| crystal | symmetry | system | method | remark | result |
|---|---|---|---|---|---|
| FeCoAs | P-62m | - | AM05 | - | average DOS within approximately ±0.4 eV of the Fermi level 0.862 states/eV per atom; spin polarisation of the electronic states near the Fermi level -61.50 %; highest spin magnetic moment among all atomic sites 1.968 μB |
| PtAg3 | P-6m2 | magnesium replacing silver (next to 12 Ag), 3.7% Mg-doped | r2SCAN | doubtful | average DOS within approximately ±0.4 eV of the Fermi level 0.295 states/eV per atom |
| Ir3CuAl4 | P4/mmm | neutral nitrogen at an interstitial site, supercell size: 32 atoms | HSE06 | doubtful: the average over energy may be far from the value at the Fermi level itself, and can even change the other way | average DOS within approximately ±0.4 eV of the Fermi level 0.126 states/eV per atom |
| ScAgAl | P-62c | - | r2SCAN | - | average DOS within approximately ±0.4 eV of the Fermi level 0.446 states/eV per atom |
| NiSi2 | I4/mmm | neutral nickel vacancy, 24-atom supercell at -0.75% (001) epitaxial strain | PBEsol | - | average DOS within approximately ±0.4 eV of the Fermi level 0.286 states/eV per atom |
| HfPd2In | P4/mmm | neutral hafnium vacancy, supercell size: 32 atoms | HSE06 | - | average DOS within approximately ±0.4 eV of the Fermi level 0.407 states/eV per atom |
| Rh3Ge2 | P-3m1 | - | N12 | doubtful | average DOS within approximately ±0.4 eV of the Fermi level 0.327 states/eV per atom |
| Hf3Zr3CoIn2 | P-62m | - | mBEEF | - | average DOS within approximately ±0.4 eV of the Fermi level 1.002 states/eV per atom |
| Ta4V2C3 | P3m1 | neutral oxygen at an interstitial site, supercell size: 36 atoms | PBEsol | - | average DOS within approximately ±0.4 eV of the Fermi level 0.450 states/eV per atom |
| ZrTiSi | P4/nmm | - | PBEsol | - | average DOS within approximately ±0.4 eV of the Fermi level 0.829 states/eV per atom |
| Ti8C4NO3 | R-3m | neutral titanium vacancy (next to 3 C, 1 N and 2 O), supercell size: 32 atoms | HSE06 | - | average DOS within approximately ±0.4 eV of the Fermi level 0.258 states/eV per atom |
| Zr5Pb3 | P63/mcm | magnesium replacing lead, 1 out of 12 | PBEsol | - | average DOS within approximately ±0.4 eV of the Fermi level 0.726 states/eV per atom |
| TaIrSi | Pnma | - | r²SCAN+rVV10 | - | average DOS within approximately ±0.4 eV of the Fermi level 0.263 states/eV per atom |
| MoAl5 | R-3c | bismuth replacing molybdenum, 1 out of 8 | r²SCAN+SOC | - | average DOS within approximately ±0.4 eV of the Fermi level 0.341 states/eV per atom |
| InB2P2As | P3m1 | germanium replacing arsenic, 1 out of 4 | TASK | - | average DOS within approximately ±0.4 eV of the Fermi level 0.077 states/eV per atom |
| Ge3Si11C2 | P1 | B substituting for C (next to 4 Si), 1 in 4 | r2SCAN | - | average DOS within approximately ±0.4 eV of the Fermi level 0.092 states/eV per atom |
| ScTe2 | C2/m | tungsten replacing scandium, 1 out of 10 | r²SCAN+SOC | - | average DOS within approximately ±0.4 eV of the Fermi level 0.296 states/eV per atom |
| NiAs-type PtSn | P63/mmc | chromium replacing tin, 1 out of 16 | r²SCAN+rVV10 | - | average DOS within approximately ±0.4 eV of the Fermi level 0.369 states/eV per atom; spin polarisation of the electronic states near the Fermi level 7.46 %; total spin moment ms of the cell 4.072 μB; highest spin magnetic moment among all atomic sites 3.773 μB |
| ZrAg5 | P4/mmm | cadmium replacing silver (site 3 of 3), 1 out of 20 | PBEsol | - | average DOS within approximately ±0.4 eV of the Fermi level 0.481 states/eV per atom |
| ThCrS3 | Pnma | - | PBEsol | not the ground state | average DOS within approximately ±0.4 eV of the Fermi level 0.510 states/eV per atom; spin polarisation of the electronic states near the Fermi level -16.54 %; highest spin magnetic moment among all atomic sites 2.135 μB |
| distorted 1T-NbTe2 | - | gold replacing niobium (site 2 of 2), 1 out of 9 | vdW-DF2 | - | average DOS within approximately ±0.4 eV of the Fermi level 0.543 states/eV per atom |
| ZrPtGe | P63mc | - | SCAN+rVV10 | - | average DOS within approximately ±0.4 eV of the Fermi level 0.246 states/eV per atom |
| La9Ru4In5 | I4/mmm | Mg substituting for In (8-fold site), 1 in 10 | PBEsol | - | average DOS within approximately ±0.4 eV of the Fermi level 0.837 states/eV per atom |
| Sc2Rh5GaB2 | P4/mbm | - | PBEsol | - | average DOS within approximately ±0.4 eV of the Fermi level 0.303 states/eV per atom |
| V6IrNi | Pm-3 | ruthenium replacing iridium, 1 out of 4 | GAM | - | average DOS within approximately ±0.4 eV of the Fermi level 1.073 states/eV per atom |
| Fe3PtNi8 | P2/m | neutral iron on the nickel site (site 4 of 5), supercell size: 24 atoms | HSE06 | - | average DOS within approximately ±0.4 eV of the Fermi level 0.208 states/eV per atom; spin polarisation of the electronic states near the Fermi level -9.86 %; total spin moment ms of the cell 36.03 μB; highest spin magnetic moment among all atomic sites 3.517 μB |
| Cr3PdN | Pm-3m | oxygen replacing nitrogen, 12.5% O-doped | HISS | not the ground state; doubtful | average DOS within approximately ±0.4 eV of the Fermi level 0.292 states/eV per atom |
| TiNb14Al | P4/mmm | neutral titanium on the niobium site (site 2 of 5), supercell size: 32 atoms | rev-vdW-DF2 | - | average DOS within approximately ±0.4 eV of the Fermi level 1.230 states/eV per atom |
| TaNbCo2Cu2 | Cm | neutral cobalt on the niobium site (next to 3 Co, 9 Cu, 1 Nb and 3 Ta), supercell size: 36 atoms | HSE12s | - | average DOS within approximately ±0.4 eV of the Fermi level 0.618 states/eV per atom |
| L12 VRh3 | - | - | vdW-DF3-opt1 | - | average DOS within approximately ±0.4 eV of the Fermi level 0.759 states/eV per atom |
| Y2Pt6Si | R-3m | - | optB86b-vdW | - | average DOS within approximately ±0.4 eV of the Fermi level 0.350 states/eV per atom |
| BaAg2BiP | P4/nmm | - | HSE06 | - | average DOS within approximately ±0.4 eV of the Fermi level 0.188 states/eV per atom |